First-principles data

## cobalt in No. 225, (401) face, non-reconstructed, misoriented from the (100) plane
r2SCAN+rVV10 on rescaled PBEsol geometries results
remark: not checked against measurements
workfunction: 4.31 eV
experiment: Co (fcc, Fm-3m): work function 5 eV